Calculated properties

amorphous form of Ga₂O₃, O atom (bonded to 3 Ga; 2.37 Å from the defect) at an O vacancy (charge +2; the missing O was bonded to 3 Ga; nearest metals Ga at 2.0 Å, Ga at 2.1 Å, Ga at 2.7 Å, Ga at 3.0 Å and Ga at 3.0 Å) by r²SCAN (remark: not checked against measurements; a learned potential made the glass; without the cell's charged background, about 0.2 eV higher per unit of positive charge; with the core hole its sign may differ) => initial-state O 1s binding-energy shift (relative to its element's mean in the defect-free film) 0.38 eV, initial-state O 1s binding-energy shift (relative to the same atom without the defect) 0.19 eV
hexagonal GaN, Na incorporated on the Ga sublattice, total magnetic moment 2 μB for q = 0 and 1 μB for q = -1 by r²SCAN (remark: such barriers missed their lab check, and real ones can be far lower) => Marcus capture barrier (hole capture at charge -1) 0.05 eV